{"formula": "TaNbCCl2", "sg": "R3m", "xc": "r²SCAN+rVV10", "width of the transparency window above the lowest plasmon [eV]": 0.11, "hyperbolic window width ΔE [eV]": 0.22, "CIELAB chroma": 6, "L*": 69, "a* (+ red, − green)": -1, "color coordinate b*": -6}